Computed values

Co2Al3 in I4/mmm, at 4.5 GPa / TM / magnetization M 0.21 μB per atom